Simulation summary

[PBE] cesium chromium chloride CsCrCl4 (C2/c, no. 15): calculated smallest direct band-gap energy E_g,dir = 1.68 eV
[r2SCAN] cubic perovskite calcium ferrate(IV) (Pm-3m, no. 221): crystal density = 4.54 g/cc, energy relative to competing phases = 32 meV per atom, cohesive energy = 5.30 eV per atom, total density of states (TDOS) at E_F = 0.17 per eV per atom
[HSE06] magnesium pyrosulfate (MgS2O7) (C2, no. 5): calculated E_g = 7.9 eV
[HSE06] NaPbBrF2 (I4mm): calculated smallest direct band-gap energy E_g,dir = 4.59 eV